DFT results

Formula; Space group; System; Functional; Remark; Energy of substitution [eV]
Ga3AlNP3; Pmm2; Ge substituting for Al, 1 in 4; r²SCAN; -; 2.1
orthorhombic BaInSb; Pnma, No. 62; Si atom occupying a Sb lattice site, 1/8 substitution; r²SCAN; -; 1.5
antiperovskite Sr3SnO; Pm-3m, No. 221; S atom occupying a Sn lattice site, 1/8 substitution; r²SCAN; doubtful; 0.1
zincblende InSb; -; Ca atom occupying an In lattice site, 1/16 substitution; SevenNet-l3i5 (machine-learned potential); -; -0.7
orthorhombic Ba2MgCu3Sb4; C222, No. 21; Li atom occupying a Cu lattice site (4-fold site), 1/9 substitution; r²SCAN; -; -1.4
orthorhombic Fe13Ga3; Amm2, No. 38; Zn atom occupying a Ga lattice site (next to 12 Fe and 2 Ga), 1/6 substitution; r²SCAN; -; 0.4
cubic Hf3N4; I-43d; Y substituting for Hf, 1 in 12; r²SCAN; doubtful; 1.7
tetragonal K2Li2SSe; P4mm, No. 99; P atom occupying a S lattice site, 1/4 substitution; r²SCAN+rVV10; doubtful: it includes the strain energy of another functional's geometry; 3.5
cubic InAs; F-43m, No. 216; S atom occupying an As lattice site, 1/16 substitution; AM05; doubtful: it includes the strain energy of another functional's geometry; -0.2
cubic SrTiO3; -; Cu atom occupying a Ti lattice site, 1/7 substitution; GGA-PBEsol; doubtful; 9.8
hexagonal Zr5Sn3Si; P6_3/mcm, No. 193; Sb atom occupying a Sn lattice site, 1/12 substitution; LDA; doubtful: it includes the strain energy of another functional's geometry; -0.5
tetragonal Ti2MoGa2; P4/mbm, No. 127; Ge atom occupying a Ga lattice site, 1/12 substitution; HSE; -; -0.9
tetragonal Ba4Sn3O10; I4/mmm, No. 139; Ta atom occupying a Sn lattice site (site 2 of 2), 1/6 substitution; MACE-MPA-0 (machine-learned potential); -; -4.8
monoclinic Lu2Si2O7; C2/m, No. 12; S atom occupying an O lattice site (site 3 of 3), 1/28 substitution; MS1; doubtful: it includes the strain energy of another functional's geometry; 4.1
rhombohedral CaTaAs2; R-3m, No. 166; P atom occupying an As lattice site, 1/14 substitution; GGA-PBEsol; -; -0.4
monoclinic Cu2SiS3; -; Bi atom occupying a Si lattice site, 1/6 substitution; r²SCAN+SOC; doubtful: it includes the strain energy of another functional's geometry; 2.2
wadsleyite (Mg2SiO4); -; As atom occupying a Si lattice site, 1/4 substitution; r²SCAN; doubtful: two programs disagree under PBEsol; 6.5
trigonal TiCoGe; P31m, No. 157; Pd atom occupying a Ge lattice site (next to 3 Co and 6 Ti), 1/9 substitution; TM; doubtful: it includes the strain energy of another functional's geometry; 1.9
monoclinic MnPt2Ag; P2/m, No. 10; Au atom occupying a Pt lattice site, 1/16 substitution; r²SCAN; -; 0.3
monoclinic Ag2Cr2SiS6; C2/m, No. 12; Br atom occupying a S lattice site (3-fold site), 1/18 substitution; SCAN+rVV10; "not the ground state; doubtful: it includes the strain energy of another functional's geometry"; 0.3
tetragonal PtAlO4; I4_1md, No. 109; S atom occupying an O lattice site (next to 2 Al and 1 Pt), 1/16 substitution; r²SCAN; -; 3.3
Hf3VC4; Pm-3m; Mn substituting for Hf, 1 in 12; GGA-PBEsol; -; 3.0
cubic ZnTe; -; Si atom occupying a Zn lattice site, 1/16 substitution; MACE-MPA-0 (machine-learned potential); -; 2.4
orthorhombic La2Pd3AuP4; C222, No. 21; As atom occupying a P lattice site (site 2 of 3), 1/12 substitution; GGA-PBEsol; -; 0.3